{"compound": "a single Pd adatom on Mo(211)", "method": "transition-state theory on r2SCAN+rVV10", "remark": "this method missed its lab check on barriers; the program warned about an electronic state; the slab's magnetism may be an artefact; the prefactor is assumed, and may be tenfold off", "rate per path of the adatom exchange mechanism with a surface-layer atom at 25 °C [s⁻¹]": 2.2e-17, "rate per path of the adatom exchange mechanism with a surface-layer atom at 100 °C [s⁻¹]": 1.4e-11, "rate per path of the adatom exchange mechanism with a surface-layer atom at 250 °C [s⁻¹]": 5.5e-05, "rate per path of the adatom exchange mechanism with a surface-layer atom at 400 °C [s⁻¹]": 0.25}
{"compound": "ruthenium diffusion along the CSL heterointerface of Rh(111) and Ta-terminated TaN(0001) in the WC structure", "system": "matched at 16:13 surface cells, rotated by 13.9°, TaN strained by 1.5% and 1.5%", "method": "r2SCAN", "remark": "this method missed its lab check; an idealized interface", "diffusion barrier of the Ru_RhV_Rh pair along [-101] [eV]": 1.65, "diffusion barrier of the Ru_RhV_Rh pair along [1-21] [eV]": 1.65}
{"compound": "amorphous indium zinc oxide with an atomic In:Zn ratio of 1:2", "system": "O atom (neighbours Zn at 1.93 Å (which has 4 O), Zn at 1.96 Å (4 O), In at 2.16 Å (6 O), Zn at 2.28 Å (5 O); 3.98 Å from the defect) at an O vacancy (charge 0; the missing O was bonded to 1 In and 3 Zn; nearest metals Zn at 1.5 Å, Zn at 1.7 Å, Zn at 1.8 Å, In at 2.8 Å and In at 2.9 Å), 1 eV broadening, energy scale calibrated to ZnO's measured peak", "method": "LAK with a full core hole on r2SCAN geometries", "remark": "not checked against measurements; a learned potential made the glass", "σ_abs at the only O K-edge peak [Mb]": 0.98}
{"compound": "AuAl2", "space_group": "Fm-3m", "system": "Y on Al's site, rich limits set by the pure elements or spontaneous vacancies, ignoring other compounds", "method": "RPBE on r2SCAN geometries", "remark": "not checked against measurements; may not be converged with the cell's size", "heat of solution of bulk yttrium at the Au-rich limit [eV]": -0.21, "heat of solution of bulk yttrium at the Al-rich limit [eV]": 0.42}
{"compound": "protolytic elimination of HI from TaI5 + H2O2 to form Ta(OOH)I4 in the gas phase", "method": "r2SCAN-D4//ωB97X-D3(BJ)", "remark": "the same calculation in ωB97M-V missed its lab check on activation energies", "singlet TS enthalpy relative to isolated reactants (T = 298 K) [kJ/mol]": 5.3}
{"compound": "H–Ge(111) (one Ge–H bond per top-layer atom)", "system": "Hf atom (in C6H18HfN3; bonded to 3 N, and to Ge of the surface) of the adsorbed product of the step Ge-H* + Hf(NMe2)4 → Ge-Hf(NMe2)3* + HNMe2, coverage 0.80 per nm²", "method": "r2SCAN ΔSCF on r2SCAN+rVV10 geometries", "remark": "not checked against measurements; the product may have lower forms; less sure for a transition metal in a compound", "Hf 4f7/2 initial-state shift vs. Hf bonded to 4 N in gas-phase Hf(NMe2)4 [eV]": 1.48}
{"compound": "amorphous indium zinc oxide with an atomic In:Zn ratio of 2:1", "system": "O atom (neighbours Zn at 1.88 Å (which has 5 O), Zn at 1.90 Å (4 O), In at 2.05 Å (5 O)), defect-free, quenched sample 8", "method": "r2SCAN ΔSCF", "remark": "not checked against measurements; a learned potential made the glass", "O 1s binding energy relative to the average for oxygen in the defect-free film [eV]": -0.64}
{"compound": "an α-In2Se3-type monolayer of In2Se3", "system": "at -4% biaxial strain, in a form with sixfold metals and the middle anion off-centre, on the polar form's lattice", "method": "r2SCAN", "remark": "not checked against measurements", "energy relative to the polar phase [meV per 5-atom cell]": -46.45}
{"compound": "Mn solute at the Σ9 (114)[1-10] STGB in fcc Ir", "system": "0.8 solute atoms per nm²", "method": "PBEsol", "remark": "the same calculation in r2SCAN missed its lab check; a lower structure may exist", "most negative segregation energy among the sites, from the most stable site in bulk Ir (negative = attractive) [eV]": -0.06}
{"compound": "reaction Ti(CH3)Cl3* → Ti(CH3)Cl2* + Cl* on Al-terminated γ-TiAl(110) precovered with 17.5 Al per nm²", "system": "1.37 nm² cell", "method": "rev-vdW-DF2", "remark": "this method missed its lab check on clean surfaces' barriers; DFT didn't follow the whole path", "transition-state energy relative to the adsorbed reactant [eV]": 0.11, "transition-state energy referenced to the vapor-phase reactant [eV]": -0.35}
{"compound": "near-interfacial O_i defect in the SiO2-on-4H-SiC(11-20) structure", "system": "1.1 Å into the 4H-SiC from interface 2, bonded to 2 Si at charge 0, bonded to 2 Si at charge -2", "method": "HSE06", "remark": "one site in one model; its rebonding leaves an atom further out short of a bond; the defect moves or rebonds away from this site; its depth differs with its charge; this method missed its lab check; includes rebonding", "vertical transition level for charge -1 to 0 above the VBM of 4H-SiC [eV]": 0.28, "E_relax after vertical transition (-1 → 0) [eV]": 1.45, "mass-weighted structural difference between the equilibrium geometries in charge states 0 and -1 [amu^½ Å]": 12.6}
{"compound": "cubic Cu", "space_group": "Fm-3m", "system": "atomic Si adsorbate on the (111)-oriented surface, unreconstructed, with the B step (close-packed, with a triangular microfacet), on the vicinal (332) surface with terraces 11.7 Å wide, one Si per 7.6 Å of step, with Si at the step, bonded to 1 Cu of the step's foot, 2 Cu of the step's edge and 2 Cu of the terrace", "method": "PBEsol", "remark": "not checked against measurements", "ΔE vs. lowest-energy terrace site [eV]": -0.91}
{"compound": "hydroxylated α-Al2O3(1-102), with 4.1 terminal OH and 4.1 bridging OH per nm², after adsorbing 1.6 HCl per nm²", "system": "removal of one surface atom as H2O(g), 1.22 nm² cell", "method": "r2SCAN+rVV10", "remark": "not checked against measurements; an upper bound; the starting surface has a lower form", "energy required for removal at the least strongly held site found, any ligands being taken from the surface [eV]": 1.88}
{"compound": "cubic Ru", "space_group": "Fm-3m", "system": "in uniaxial strain normal to (110), lateral lattice held", "method": "PBEsol", "remark": "past the first instability in r2SCAN", "true tensile stress at 6% strain [GPa]": 30.0, "true tensile stress at 9% strain [GPa]": 39.7, "true tensile stress at 12% strain [GPa]": 46.6, "true tensile stress at 15% strain [GPa]": 51.3, "true tensile stress at 18% strain [GPa]": 54.1, "true tensile stress at 21% strain [GPa]": 55.3}
{"compound": "CdF2(111)", "system": "reaction Cd* + 2 F* + SiBr4(g) → Cd vacancy + CdFBr(g) + SiFBr3(g) at a top Cd atom (originally bonded to 7 F), 1.50 nm² cell", "method": "r2SCAN+rVV10", "remark": "this method missed its lab check on which materials etch", "overall reaction energy, normalized per atom removed [eV]": 3.14}
{"compound": "polar Pca2₁ phase of HfO2 with 18.8 cat.% Eu and compensating vacancies on 4.69% of O sites", "system": "stress-free, one quasi-random Hf26Eu6O61 cell, single domain, axis 1 the long one and 3 along the polarization as counted from fluorite", "method": "PBEsol", "remark": "not checked against measurements; the polar phase is strongly distorted; a more distorted form of the stress-free polar phase is lower", "elastic tensor component C11 [GPa]": 315, "elastic tensor component C22 [GPa]": 355, "elastic tensor component C33 [GPa]": 351, "elastic tensor component C23 [GPa]": 124, "elastic tensor component C13 [GPa]": 111, "elastic tensor component C12 [GPa]": 129}